Computed values

compound  space group  system  functional  remark  mean electron effective mass [m_e]
ordered NbCoSi0.5Ge0.5  P-4m2, tetragonal  -  LDA  -  0.22
C14H10Br2  P2_1/c, monoclinic  pressurized to 1 GPa  rVV10  doubtful  2.49
In2Al2B3N7  Imm2, orthorhombic  -  vdW-DF-C09  -  0.31
Ir4P4Se3S  R3  -  GGA-PBEsol  -  0.54
InGeS3  P-31m, trigonal  -  r²SCAN+D3(BJ)  -  0.21
SbGa3Se4Te2  Cm, monoclinic  uniaxial strain ε = +1.6% along [100]  r²SCAN  doubtful: the differences between the cells may be largely numerical noise or rounding  0.57
Sn3PtS6Se2  P3m1, trigonal  -  r²SCAN+D3(BJ)  -  0.54
chalcopyrite MgGeP2  -  ε_biax = +1% in the (001) plane  GGA-PBEsol  -  0.36
BiY2FeO6  R3, rhombohedral  -  GGA-PBEsol  not the ground state; doubtful: two programs disagree under PBEsol  3.02
C18H12N2S2  P-1, triclinic  -  HISS  -  2.98
hexagonal La2O3  P-3m1  +2% uniaxial strain along [11-20]  GGA-PBEsol  -  1.27
RuAsTe  P2_1, monoclinic  -  TM  doubtful  2.14
SnGeO3  R-3  -  rev-vdW-DF2  -  0.91
Sn2Sb2Te5  P-3m1, trigonal  -  r²SCAN+rVV10  -  0.09
ZnGaAlS4  I-4, tetragonal  -  r²SCAN+rVV10  -  0.28
Ga3AlBP5  R3m, rhombohedral  -  r²SCAN  -  0.22